DFT results

The Cd_{Ti} defect in Ti₂AlN in P6₃/mmc was studied in DFT (r2SCAN) (remark: not checked against measurements), where its defect formation energy of dissolved Cd, chemical potentials fixed by bulk Cd and bulk Ti equals 3.60 eV.

Within r2SCAN+rVV10 on r2SCAN geometries, an Co atom inserted into amorphous Sc₂O₃ (charge state q = +2, electron chemical potential at midgap, average over the cells' most stable sites) (remark: not checked against measurements; a learned potential made the glass) is found to have a formation energy in the Co-rich limit (bulk Co reference) of 0.73 eV and a solution energy relative to an isolated Co atom of -4.16 eV.

The Sb_{Nb} defect in Nb₂N in P3̄1m (element-rich limits at μ_i = μ_i(pure element) or where a vacancy formation energy reaches zero, other compounds neglected) was studied in DFT (r2SCAN) (remark: not checked against measurements), where its solution energy of Sb under Nb-rich conditions, relative to bulk Sb equals 3.90 eV and its solution energy of Sb under N-rich conditions, relative to bulk Sb equals 2.32 eV.

an Pd atom inserted into amorphous TiB₂ (initial guess: largest voids, structure relaxed, mean across sites) was studied in DFT (r2SCAN) (remark: not checked against measurements; a learned potential made the glass; the glass settled further at some sites; an estimate, as the glass settled further at some sites), where its formation energy in the Pd-rich limit (bulk Pd reference) equals -0.25 eV.

The Sb_{N} defect in Ta₂N in P3̄1m (most stable of the symmetry-inequivalent sites, chemical-potential limits from the pure elements or the onset of spontaneous vacancies, other compounds neglected) was studied in PBEsol on r2SCAN geometries (remark: not checked against measurements), where its solution energy of Sb under Ta-rich conditions, relative to bulk Sb equals 6.99 eV and its solution energy of Sb under N-rich conditions, relative to bulk Sb equals 10.16 eV.

The Cu_{Si} defect in NbSi₂ in P6₂22 was studied in DFT (r2SCAN) (remark: not checked against measurements), where its defect formation energy of dissolved Cu, chemical potentials fixed by bulk Cu and bulk Si equals 1.16 eV.

Os on Ti's site in TiB2 in P6/mmm was studied in DFT (r2SCAN) (remark: not checked against measurements; may not be converged with the cell's size), where its defect formation energy of dissolved Os, chemical potentials fixed by bulk Os and bulk Ti equals 4.65 eV.

Within RPBE on r2SCAN geometries, the Sb_{Mo} defect in Mo₂N in I4₁/amd (remark: not checked against measurements; the host's order may not be its lowest; the perfect host can distort, which makes this less sure) is found to have a defect formation energy of dissolved Sb, chemical potentials fixed by bulk Sb and bulk Mo of 2.72 eV.

a single Ir interstitial in densified amorphous SiO₂ (defect charge 0, energetically preferred site of each cell, arithmetic mean over cells) was studied in r2SCAN+rVV10 on r2SCAN geometries (remark: not checked against measurements; the glass is a bond-switching model), where its formation energy in the Ir-rich limit (bulk Ir reference) equals 4.79 eV and its solution energy relative to an isolated Ir atom equals -2.79 eV.

Within DFT (r2SCAN), Bi on C's site in Ta2AlC in P63/mmc (remark: not checked against measurements) is found to have a solution energy of Bi relative to bulk Bi and diamond of 11.34 eV.

an Mo atom inserted into amorphous ZrO₂ (charge state q = +3, electron chemical potential at midgap, average over the cells' most stable sites) was studied in r2SCAN+rVV10 on r2SCAN geometries (remark: not checked against measurements; a learned potential made the glass), where its formation energy in the Mo-rich limit (bulk Mo reference) equals -0.54 eV and its solution energy relative to an isolated Mo atom equals -6.53 eV.

Within RPBE on rescaled r2SCAN geometries, P at a vacancy trap on the Al sublattice of Ru₂Al₃ in I4/mmm (symmetry-distinct Al site of lowest energy, 5 P–Ru and 5 P–Al contacts, vacancy creation included, P via conversion of PH₃ to H₂, elemental Al reservoir) (remark: not checked against measurements) is found to have a solution energy without ZPE correction of 0.01 eV and an energy of solution corrected for zero-point vibrations using r2SCAN frequencies of -0.16 eV.

Within optB86b-vdW on r2SCAN geometries, titanium-site potassium in cubic titanium nitride (TiN) in Fm-3m (Δμ$_i$ ≤ 0 and vacancy E$_f$ ≥ 0 as the only bounds on the rich limits, no limits from other compounds) (remark: not checked against measurements) is found to have a solution energy of K under Ti-rich conditions, relative to bulk K of 5.86 eV and a solution energy of K under N-rich conditions, relative to bulk K of 3.34 eV.

The Sc_{Pd} defect in Pd₂Si in P6̄2m (energetically preferred site among the inequivalent ones) was studied in PBEsol on r2SCAN geometries (remark: not checked against measurements), where its defect formation energy of dissolved Sc, chemical potentials fixed by bulk Sc and bulk Pd equals -0.77 eV.

Within HSE06 on r2SCAN geometries, an La atom inserted into amorphous CaMgSi₂O₆ (charge state q = +3, electron chemical potential at midgap, average over the cells' most stable sites) (remark: not checked against measurements; a learned potential made the glass) is found to have a solution energy relative to an isolated La atom of -8.73 eV.

The Fe_{Mo} defect in MoN in Pnma was studied in RPBE on r2SCAN geometries (remark: not checked against measurements; the perfect host can distort, which makes this less sure), where its defect formation energy of dissolved Fe, chemical potentials fixed by bulk Fe and bulk Mo equals 0.98 eV.

Within DFT (r2SCAN), the Ir_{Al} defect in TiAlN₂ in I4₁/amd (chemically ordered alloy) (remark: not checked against measurements) is found to have a defect formation energy of dissolved Ir, chemical potentials fixed by bulk Ir and bulk Al of 5.05 eV.

Within DFT (r2SCAN), Ta on Si's site in TiSi2 in Cmcm (the lowest of the inequivalent sites, rich limits set by the pure elements or spontaneous vacancies, ignoring other compounds) (remark: not checked against measurements) is found to have a solution energy of Ta under Ti-rich conditions, relative to bulk Ta of 0.43 eV and a solution energy of Ta under Si-rich conditions, relative to bulk Ta of 1.13 eV.

Within DFT (r2SCAN), the Re_{Si} defect in RhSi in Pnma (remark: not checked against measurements) is found to have a defect formation energy of dissolved Re, chemical potentials fixed by bulk Re and bulk Si of 4.27 eV.

Within r2SCAN on r2SCAN+rVV10 geometries, one Kr atom in low-k organosilicate glass (SiCOH) with a 1:1 CH3:Si ratio (Si₂₂C₂₂O₃₃H₆₆ supercell) (lowest-energy site in one cell, centered 2.14 Å from the nearest atom of the pristine glass, shortest contact Kr–H 2.91 Å) (remark: not checked against measurements; the glass is a bond-switching model) is found to have an incorporation energy E_inc (free-gas reference, negative means bound) of 0.00 eV.

an Mo atom inserted into amorphous SrTiO₃ (charge state q = +5, electron chemical potential at midgap, average over the cells' most stable sites) was studied in DD-PBE0 on r2SCAN geometries (remark: not checked against measurements; a learned potential made the glass), where its solution energy relative to an isolated Mo atom equals -6.45 eV.

Within optB86b-vdW on r2SCAN geometries, the Cd_{Si} defect in NiSi₂ in Fm3̄m (remark: not checked against measurements) is found to have a defect formation energy of dissolved Cd, chemical potentials fixed by bulk Cd and bulk Si of 0.66 eV.

Os on Ti's site in TiSi in Pnma (rich limits set by the pure elements or spontaneous vacancies, ignoring other compounds) was studied in DFT (r2SCAN) (remark: not checked against measurements), where its solution energy of Os under Ti-rich conditions, relative to bulk Os equals 2.14 eV and its solution energy of Os under Si-rich conditions, relative to bulk Os equals 0.53 eV.

an In atom inserted into amorphous Y₂O₃ (charge state q = +3, electron chemical potential at midgap, average over the cells' most stable sites) was studied in HSE06 on r2SCAN geometries (remark: not checked against measurements; a learned potential made the glass), where its solution energy relative to an isolated In atom equals -2.41 eV.